Computed values

| formula | symmetry | case | method | atomic volume [Å3/atom] |
|---|---|---|---|---|
| Pb5SnS5Se | Pm | - | PET-MAD-S 1.6 (machine-learned potential) | 27.2 |
| Cu4Ga | I-42m | - | GGA-PBEsol | 13.5 |
| ordered H3In0.5Ga0.5NF3 | Cm | ε_biax = +1% in the (001) plane | r²SCAN | 10.0 |
| CuSiAsS | R3m | - | MACE-MPA-0+D3(BJ) (machine-learned potential) | 18.6 |
| Ru4Cu3Ag2 | Imm2 | under 6 GPa | r²SCAN | 13.3 |
| ordered Sr0.5Ca2.5IrO6 | P1 | - | r²SCAN | 14.3 |
| PN2Cl5 | P1 | - | rev-vdW-DF2 | 26.1 |
| Zr3Nb2C4 | C2/m | - | GGA-PBEsol | 13.4 |